First-principles data

Task: estimate the DFT-HSE06 result for an O vacancy plus Cl close to the interface between orthorhombic-phase Hf0.5Zr0.5O2(100) and amorphous Al2O3 (0.0 Å from interface 1 on the amorphous Al2O3 side) (remark: one site in one model; a lower structure may be missing; not checked against measurements).
Answer: binding energy of Cl relative to a free Cl atom (positive if bound), charge state +2 before and after binding 0.06 eV, binding energy (positive if bound) relative to a free Cl atom (Fermi level at the VBM of orthorhombic Hf0.5Zr0.5O2) 0.65 eV and binding energy (positive if bound) relative to a free Cl atom (Fermi level at mid-gap of orthorhombic Hf0.5Zr0.5O2) 1.43 eV

Task: estimate the rev-vdW-DF2 result for TiCl4 adsorbed on the Si-terminated (111) face of C54-type TiSi2 after preadsorption of 5.9 I atoms per nm² (1.36 nm² of surface per periodic cell) (remark: the layer has a lower arrangement that the search missed).
Answer: longest Ti-Cl bond length in the adsorbate 2.19 Å

Q: What does HSE06 on r2SCAN geometries give for an O atom (bonded to 3 Ga; 3.90 Å from the defect) at interstitial H (charge -1; as a hydroxyl; nearest metals Ga at 2.4 Å, Ga at 2.4 Å, Ga at 2.7 Å, Zn at 2.8 Å and Ga at 3.1 Å) in amorphous Ga-Zn mixed oxide with a molar Ga-to-Zn ratio of 2:1 (remark: such values missed their lab check; a learned potential made the glass; metals trap two of the electrons; includes a lasting rearrangement of the glass)?
A: The NQCC C_Q for ¹⁷O is 5.60 MHz.

Task: estimate the DFT-PBEsol result for an isolated Co adatom on Al(111) whose top layer contains Ru at a fraction of 1/4 (remark: the same calculation in r2SCAN+rVV10 missed its lab check on metal adatoms; a lower site may have been missed; the adatom is metastable, as it's lower once it enters or rearranges the surface; functionals disagree on its spin; the added element's arrangement is assumed).
Answer: energy of adsorption from the free atom (negative for stable adsorption) -3.909 eV

Q: What does PBEsol on HSE06 geometries give for the Ga_Hf-C_O complex in ordered Hf0.5Zr0.5O2 [Pc] (polar orthorhombic phase, Hf and Zr in alternate (001) planes, charge 0, spin 1/2, on the O site with 2 Hf and 1 Zr at a mean 2.11 Å, about C1 symmetry, nucleus: Ga with 3 O at 1.83 to 1.97 Å and 1 C at 1.90 Å, part of the defect, 1.9 Å from the atom with the most spin) (remark: this charge is never the stable one; the isotropic part lacks core polarization)?
A: The gallium-69 contact hyperfine constant is -208 MHz and the Ga-69 dipolar hyperfine constant A_dip (A∥ = A_iso + 2A_dip) is 7.52 MHz.

Q: What does DFT-r2SCAN give for the Pb_Zn defect in cubic zinc(II) sulfide (M_tot = 0 μ_B at q = +2, M_tot = 1 μ_B at q = +1) (remark: such values missed their lab check)?
A: The E(q = +2, R_eq of q = +1) − E(q = +2, R_eq of q = +2) is 0.39 eV, the Huang-Rhys parameter for charge state +2, from the relaxed geometry of charge state +1 is 13, the effective harmonic phonon energy of the q = +2 potential energy curve in the +2/+1 configuration coordinate diagram is 29 meV, the E(q = +1, R_eq of q = +2) − E(q = +1, R_eq of q = +1) is 0.50 eV, the Huang-Rhys parameter for charge state +1, from the relaxed geometry of charge state +2 is 16 and the effective harmonic phonon energy of the q = +1 potential energy curve in the +2/+1 configuration coordinate diagram is 30 meV.

Task: estimate the r2SCAN with a full core hole result for an O atom (neighbours Ga at 1.80 Å (which has 4 O), Zn at 2.02 Å (4 O), Zn at 2.02 Å (5 O)) in amorphous Ga-Zn oxide (Ga:Zn = 1:2) (defect-free, quenched sample 2, 1 eV broadening, energy scale calibrated to ZnO's measured peak) (remark: not checked against measurements; a learned potential made the glass).
Answer: O K-edge XANES peak height (absolute cross section, peak 1 of 3) 1.37 Mb, O K-edge XAS intensity at the top of peak 2 of 3 (as a cross section) 0.93 Mb and σ_abs at the 3rd of 3 O K-edge peaks 0.44 Mb

Task: estimate the PBEsol on r2SCAN geometries result for beryllium diffusion via vacancies in tantalum(III) nitride (TaN) [P-6m2] (substitutional on the N site, paired with a N vacancy, chemical potentials limited by the elemental phases or spontaneous vacancy formation, competing compounds neglected) (remark: the same calculation in r2SCAN missed its lab check; may not be converged with the cell's size; diffusion in real samples may be far faster).
Answer: Q with thermal equilibrium vacancies (Ta-rich limit) 5.14 eV and Q with thermal equilibrium vacancies (N-rich limit) 7.81 eV

Q: What does DFT-r2SCAN give for tetragonal (P42/nmc) HfO2 with Y on 6.25% of the cation sites, Ce on 3.12% of the cation sites and compensating vacancies on 1.56% of the O sites (stress-free, one quasi-random Hf29Y2CeO63 cell) (remark: not checked against measurements; the tetragonal cell is distorted, and is tetragonal only on average)?
A: The average high-frequency dielectric constant ε_∞ is 4.73.

Task: estimate the DFT-r2SCAN result for Rh on Si's site in 3C-SiC [F-43m] (net spin 1 μB at charge 0 and 2 μB at charge -1) (remark: one charge would lose its carrier to a band; such energies were too low in their lab check).
Answer: vertical optical transition energy for electron ionization at q = -1 0.14 eV and vertical transition energy for radiative hole capture, initial charge state -1 1.58 eV

Q: What does HSE06 ΔSCF give for a C atom (bonded to 1 C at 1.56 Å and 3 Si at 1.92 to 1.95 Å; 1.7 Å from the defect's centre; 5.5 Å into the 4H-SiC from the interface) at a Si vacancy (charge +1; spin moment 1 μB; 6.8 Å into the 4H-SiC from the interface) in a stack of SiO2 layer on the 4H-SiC(11-20) surface (remark: atoms' shifts narrowly missed their lab check; one small model of the interface; the mean of any spin-split line; atoms move off their sites)?
A: The E_B(C 1s) − ⟨E_B⟩(C 1s inside defect-free 4H-SiC) is 1.10 eV.

Task: estimate the rev-vdW-DF2//r2SCAN+rVV10 result for the ligand transfer F* + SOCl2 → Cl* + SOFCl, which hands Cl to a top Mg atom (originally bonded to 5 F) on MgF2(110) surface (simulation cell with a 1.58 nm² cross-section parallel to the surface) (remark: r2SCAN+rVV10 missed its lab check on barriers; a lower path may exist; the product has a lower form).
Answer: E_a,overall (largest rise from any state to a later one, incl. desorption) 2.12 eV

Q: What does r2SCAN + one-dimensional multiphonon theory with HSE06 coupling give for the Ge_Si-Au_Si complex in diamond cubic elemental silicon [Fd-3m] (net spin moment: 3 μB for charge 0, 2 μB for charge -1, metastable defect configuration for charge -1) (remark: the spin is unsure; the pair isn't bound at some charges; the carrier changes its orbital on the way; from an extrapolated curve; other routes probably dominate; such values missed their lab check badly, and real capture can be far faster)?
A: The electron-capture cross section of the 0 charge state at 300 K, direct multiphonon process is 2.8e-17 cm² and the direct non-radiative multiphonon capture cross-section for holes at 300 K, defect initially in charge state -1 is 2.8e-19 cm².

Q: What does ωB97M-V/SMD//B3LYP-D4 with 12 explicit outer waters give for the substitution equilibrium [Ge(C2O4)(OH)4]²⁻ + C2H2O4 ⇄ [Ge(C2O4)2(OH)2]²⁻ + 2 H2O in aqueous medium (ligand, in any protonation state: oxalate) (remark: not checked against measurements, and ωB97M-V/SMD's mean absolute error on binding constants is 2.5 log units)?
A: The log10(K_eq) at T = 25 °C is 11.5 and the standard Gibbs free energy of reaction at 25 °C is -65.6 kJ/mol.

Task: estimate the ωB97M-V//r2SCAN+rVV10 result for the etch step *W + *OH + HF(g) → *W-F + H2O(g) (HF turning OH into H2O; once the site has reacted with 1 HF) on bare monoclinic WO3(001) (1.08 nm² cell) (remark: not checked against measurements; a better way to the gas may need less; the barrier may be largely the molecule's release from another site).
Answer: E_a,overall (largest rise from any state to a later one, incl. desorption) 2.25 eV

Task: estimate the DFT-HSE06 result for Cu on Hf's site in HfSiO4 [I41/amd] (charge +1, spin 2, about C1 symmetry, nucleus: O with 1 Si at 1.64 Å, 1 Cu at 1.93 Å and 1 Hf at 2.16 Å, 1.93 Å from the atom with the most spin) (remark: a lower, rearranged state exists).
Answer: net p-electron spin within the atom's projector augmented-wave sphere 0.274 electrons

Q: What does r2SCAN+rVV10 give for a surface Al atom (bonded to F and 2 N, and to F of the adsorbate; 1.8 Å below the adsorbate-free surface's top heavy atom) beside reacted CF2 (split into C (on Al and N) and 2 × F (on Al)) on AlN(0001), with three F for every four top Al atoms (coverage 1.00 per nm²) (remark: the slab has an unscreened polarization field; other products may be lower)?
A: The Al-F bond distance is 1.65 Å, the shortest Al–N bond is 1.82 Å, the max. Al-N bond distance is 1.83 Å and the surface–adsorbate Al–F bond length is 1.87 Å.

Task: estimate the BEEF-vdW on rev-vdW-DF2 geometries result for an ordered monolayer of the phosphonic acid C6H6F9O3P (R-PO(OH)2 → RPO3H* + ½ H2, R = 1H,1H,2H,2H-perfluorohexyl) on pristine (110) face of RuAl (remark: this kind of calculation missed its lab check; r2SCAN+rVV10's magnetism here may be an artefact).
Answer: most favourable monolayer density in terms of energy per molecule (of 2.28, 2.66 and 3.19) 3.19 molecules/nm²

Task: estimate the r2SCAN+rVV10 result for the band of the O-H stretch of weakly hydrogen-bonded OH bonded to two Al (the lower in wavenumber of 2 such; one mode per cell) at the reacting site before the step O-SiMe3* + Al2Me6 → O-Al2Me5* + SiMe4 (earlier: SiMe3(NMe2) binds at O-H and loses NMe2 as HNMe2) on hydroxylated alpha-Al2O3 (0001) carrying 15.3 × 10¹⁴ bridging OH/cm² (cell covering 1.4 square nanometres) (remark: such values missed their lab check in r2SCAN+rVV10; rough for a hydrogen-bonded group).
Answer: band position with Morse anharmonic correction 3662 cm^-1

Task: estimate the RPBE ΔSCF on r2SCAN+rVV10 geometries result for a C atom (bonded to 2 H, C and S) of intact adsorbed EtSH on bare (100)-oriented copper surface (adsorbed at an areal density of 0.99/nm²) (remark: its lab check passed, but had no case like this).
Answer: C 1s binding energy (referenced to the Fermi level, calibrated to one measured line) 285.47 eV

Task: estimate the HSE06 + one-dimensional multiphonon theory result for Zr on Si's site next to interstitial O in α-quartz SiO2 [P3221] (net spin 1 μB at charge -1 and 0 μB at charge -2, in a metastable form at charge -1) (remark: from an extrapolated curve; other routes probably dominate; such values missed their lab check badly, and real capture can be far faster).
Answer: direct non-radiative multiphonon capture cross-section for holes at 300 K, defect initially in charge state -2 1.8e-21 cm², direct non-radiative multiphonon capture cross-section for holes at 150 K, defect initially in charge state -2 6.3e-22 cm², direct non-radiative multiphonon capture cross-section for holes at 450 K, defect initially in charge state -2 8.9e-21 cm², nonradiative hole capture coefficient at 300 K, direct multiphonon emission, for a centre initially in charge state -2 1e-14 cm³/s and E_a(σ_p) near 300 K, q = -2 before capture 0.08 eV

Q: What does rev-vdW-DF2 give for the reaction HCOOH* → CHOH* + O* on Ru(0001) precovered with 1.9 (Cp) per nm² (1.59 nm² cell) (remark: this method missed its lab check on clean surfaces' barriers; any barrier to entering the layer is left out)?
A: The transition-state level on the energy profile, with the gas-phase reactant as zero is -0.05 eV.

Task: estimate the LAK ΔSCF on r2SCAN geometries result for an In atom (with a share of the trapped electrons; neighbours O at 2.10, 2.10 and 2.14 Å; nearest metal Ga at 2.54 Å; 4.96 Å from the defect) at interstitial H (charge -1; as a hydroxyl; nearest metals Ga at 2.4 Å, Ga at 2.4 Å, Ga at 2.5 Å, In at 2.6 Å and Ga at 3.1 Å) in amorphous In-Ga mixed oxide with a molar In-to-Ga ratio of 1:2 (remark: not checked against measurements; a learned potential made the glass; metals trap two of the electrons, and in HSE06 such forms are almost never as stable as charge +1; includes a lasting rearrangement of the glass; without the cell's charged background, about 0.2 eV higher per unit of positive charge).
Answer: ΔBE(In 3d) relative to the In mean in the defect-free film -0.39 eV

Q: What does ωB97X-D3(BJ) give for the gas-phase protolysis WBr5 + CH3SH → W(CH3S)Br4 + HBr?
A: The reaction entropy ΔS_r (298 K, 1 bar) is -23.4 J/(mol K) and the zero-point energy correction to the reaction enthalpy is -3.5 kJ/mol.

Q: What does DD-RSH-CAM give for the Ca_Mg defect in ordered Mg0.75Cd0.25Te [P-43m] (atomically ordered alloy) (remark: spin-orbit coupling matters here, and is left out; a charge may not be stable)?
A: The (2+/0) transition level above the valence band is 0.01 eV and the (2+/0) transition level below the conduction band is 3.35 eV.

Q: What does DFT-PBEsol give for bulk diffusion of Ar in Rh (remark: the same calculation in r2SCAN missed its lab check)?
A: The activation energy for migration of the Ar–vacancy pair on Rh sites is 2.48 eV.

Q: What does DFT-r2SCAN give for an O atom (bonded to 1 In and 2 Ga; 2.85 Å from the defect) at an O vacancy (charge 0; the missing O was bonded to 2 In and 2 Ga; nearest metals Ga at 1.8 Å, In at 1.9 Å, Ga at 2.4 Å, In at 2.6 Å and Ga at 3.4 Å) in amorphous InGaZnO4 of low density (5.53 g/cm³) (remark: not checked against measurements; a learned potential made the glass; with the core hole its sign may differ)?
A: The initial-state ΔBE(O 1s) vs. the O mean in the defect-free film is 0.34 eV and the initial-state ΔBE(O 1s) vs. the same atom without the defect is 0.18 eV.

Task: estimate the DFT-r2SCAN result for GaN (P63mc) at a doping level of 1.2×10²¹ cm⁻³ (2.78% substitution of N by F) (dopants neutral and periodically arranged, cell fixed at undoped r2SCAN, Wyckoff site symmetry m, no SOC) (remark: not checked against measurements; another form is close in energy, and other methods may prefer it).
Answer: calculated in-gap impurity band centroid above the valence band edge 1.28 eV, calculated lower edge of the impurity band (IB) in the bandgap relative to E_V 0.89 eV, calculated in-gap impurity band top (VBM = 0) 1.37 eV, in-gap impurity band filling 100 %, in-gap IB weight on F 9 % and combined contribution of the sites adjacent to the F dopant to the in-gap defect band 39 %

Task: estimate the r2SCAN+rVV10 result for a surface Hf atom (bonded to 6 O, and to Cl of the adsorbate; 1.1 Å below the adsorbate-free surface's top heavy atom) beside intact adsorbed ZrCl4 on bare (001) surface of monoclinic HfO2 (adsorbed at an areal density of 0.95/nm²) (remark: the surface is metastable, as it has a lower form; partly dissociated, with a bond stretched by over 18%; a bond of the surface opens).
Answer: shortest Hf–O bond 1.99 Å, max. Hf-O bond distance 2.22 Å and surface–adsorbate Hf–Cl bond length 2.94 Å

Q: What does r2SCAN+rVV10 on rescaled rev-vdW-DF2 geometries give for Rh in place of one Co atom 3.8 Å below the Co/Si-terminated CoSi2(110) surface (remark: the same calculation in rev-vdW-DF2 missed its lab check on pure metals)?
A: The formation energy of substitutional Rh on the Co site, referenced to solid Rh and ferromagnetic solid Co is -0.17 eV.

Q: What does r2SCAN on r2SCAN+rVV10 geometries give for a surface O atom (bonded to H and Zr; 0.4 Å above the adsorbate-free surface's top heavy atom) beside intact adsorbed SiMe3(OMe) on hydroxylated m-ZrO2(-111) at a bridging OH coverage of 4.5 nm⁻² (adsorbed at an areal density of 0.75/nm²) (remark: a bond of the surface opens)?
A: The ground-state Bader charge of O is -1.26 e and the O Bader charge (core-hole state, incl. hole charge) is -0.79 e.

Task: estimate the PBEsol ΔSCF on r2SCAN+rVV10 geometries result for a W atom (bonded to 4 N, and to O of the surface) of intact adsorbed W(NtBu)2(NMe2)2 on bare, unpassivated (100) MgO (adsorbed at an areal density of 0.57/nm²) (remark: its lab check passed, but had no case like this; its calibration, in a metal, may not carry over; less sure for a transition metal in a compound).
Answer: W 4f7/2 core-level binding energy (CLBE, from the surface's pre-adsorption vacuum level, aligned to one measured peak) 37.65 eV